Calculated properties

hafnium tin oxide Hf3SnO8 (space group I212121, no. 24) by MACE-MPA-0 (machine-learned potential) → energy relative to the C222 order -0.319 meV/atom
CuAu-ordered GaAlAs2 (space group P-4m2) by SCAN (remark: doubtful: it includes the strain energy of another functional's geometry) → energy relative to the C222 order -0.078 meV/atom